DFT results

r2SCAN+D4 with the RPA's correction gives a neutral S monovacancy in tetragonal BiOS in I4/mmm a RPA-corrected E_f(V_S) of 0.77 eV.